Simulation summary

- VMn4Co10Ge5 in R-3m: r²SCAN ρλ product along the least favorable axis 57.3 ×10⁻¹⁶ Ω m², current spin polarization 100 %